DFT results

With r2SCAN+rVV10, we obtain for ZrFe3Co2 (Imm2) (remark: doubtful: the cell and its end members may not have kept one structure) a ZrCo5–ZrFe5 mixing energy (F-43m endmembers as reference) of -41.65 meV/atom.